With optB86b-vdW, we obtain for TiV$_{2}$C$_{2}$ (Immm, #71) a mean density of states in a window of roughly ±0.2 eV centred on E$_{F}$ of 0.407 states/eV per atom.
Calculations on the (100) surface of V5Ir (Cmmm) (8.5 Å film) with PBEsol yield a mean density of states in a window of roughly ±0.2 eV centred on E$_{F}$ of 0.974 states/eV per atom.
With HSE12s, we obtain for the (11$\bar{2}$0) face of FePt$_{2}$Au (R$\bar{3}$m, #166) (6.9 Å film) a mean density of states in a window of roughly ±0.2 eV centred on E$_{F}$ of 0.307 states/eV per atom, a spin polarization P close to the Fermi level of -0.96 % and a maximum local spin moment of 3.581 μB.
Calculations on the (1 0 0) face of Ag$_{4}$Al$_{5}$ (P$\bar{1}$, #2) (12.1 Å film) with PBEsol (remark: doubtful) yield a mean density of states in a window of roughly ±0.2 eV centred on E$_{F}$ of 0.371 states/eV per atom.